DFT results

crystal & case & theory & remark & result \\
\hline
O vacancy with added F near the amorphous SiO$_{2}$/amorphous InGaZnO$_{4}$ interface (model 2) & 1.7 Å into the amorphous SiO2 from interface 1 & DFT-r2SCAN & one site in one model; a nearby site is lower; a lower state of another sort isn't counted; not checked against measurements & binding energy (positive if bound) relative to a free F atom (Fermi level at the CBM of amorphous InGaZnO4) 6.24 eV \\
near-interface O vacancy with incorporated F in the Si$_{4}$O$_{5}$N$_{2}$/Si(001) stack & 0.3 Å into the amorphous Si4O5N2 from interface 1 & HISS & one site in one model; not checked against measurements & binding energy (positive if bound) relative to a free F atom (charge 0 before and after) 4.60 eV; binding energy (positive if bound) relative to a free F atom (Fermi level at mid-gap of Si) 4.60 eV; binding energy (positive if bound) relative to a free F atom (Fermi level at the CBM of Si) 4.80 eV \\
V_O–F complex near the a-HfO$_{2}$/a-InGa$_{3}$Zn$_{2}$O$_{8}$ interface & 1.0 Å into the amorphous HfO2 from interface 1 & DFT-HSE06 & one site in one model; includes a wider rearrangement of the stack; a lower structure may be missing; not checked against measurements & binding energy (positive if bound) relative to a free F atom (Fermi level at the VBM of amorphous InGa3Zn2O8) 1.76 eV; binding energy (positive if bound) relative to a free F atom (Fermi level at mid-gap of amorphous InGa3Zn2O8) 3.19 eV; binding energy (positive if bound) relative to a free F atom (Fermi level at the CBM of amorphous InGa3Zn2O8) 4.62 eV \\
F-decorated Si dangling bond with one back bond each to Ge, O and Si near the interface of the HfO$_{2}$/SiO$_{2}$ stack with Si$_{0.5}$Ge$_{0.5}$(001) coherently strained to Si & 0.6 Å into the Si0.5Ge0.5 from interface 1, the upper (001) face of Si0.5Ge0.5 against SiO2 & HISS & one site in one model; the site was built around H, so may be tight; a lower structure may be missing; not checked against measurements & binding energy (positive if bound) relative to a free F atom (charge 0 before and after) 6.11 eV; binding energy (positive if bound) relative to a free F atom (Fermi level at the VBM of Si0.5Ge0.5) 6.06 eV; binding energy (positive if bound) relative to a free F atom (Fermi level at mid-gap of Si0.5Ge0.5) 6.11 eV; binding energy (positive if bound) relative to a free F atom (Fermi level at the CBM of Si0.5Ge0.5) 6.11 eV \\
near-interface Si dangling bond (three Si–C back bonds) in model 2 of polar-face 4H-SiC/SiO$_{2}$ after F addition & 0.8 Å into the 4H-SiC from interface 1, the Si face, (0001), of 4H-SiC against SiO2 & DFT-HSE06 & one site in one model; the site was built around H, so may be tight; a lower structure may be missing; not checked against measurements & binding energy (positive if bound) relative to a free F atom (charge 0 before and after) 6.01 eV; binding energy (positive if bound) relative to a free F atom (Fermi level at the VBM of 4H-SiC) 4.24 eV; binding energy (positive if bound) relative to a free F atom (Fermi level at mid-gap of 4H-SiC) 5.80 eV; binding energy (positive if bound) relative to a free F atom (Fermi level at the CBM of 4H-SiC) 5.80 eV \\
Sn_Ga with added F near the a-Al$_{2}$O$_{3}$/a-InGaZnO$_{4}$ interface & 6.9 Å into the amorphous InGaZnO4 from interface 1 & DFT-HSE06 & one site in one model; includes a wider rearrangement of the stack; not checked against measurements & binding energy (positive if bound) relative to a free F atom (Fermi level at the VBM of amorphous InGaZnO4) 1.10 eV; binding energy (positive if bound) relative to a free F atom (Fermi level at mid-gap of amorphous InGaZnO4) 2.41 eV; binding energy (positive if bound) relative to a free F atom (Fermi level at the CBM of amorphous InGaZnO4) 3.72 eV \\
V_O–F complex near the a-HfO$_{2}$/a-In$_{2}$O$_{3}$ interface & 6.5 Å into the amorphous In2O3 from interface 1 & HISS & one site in one model; not checked against measurements & binding energy (positive if bound) relative to a free F atom (charge +1 before and after) 6.06 eV \\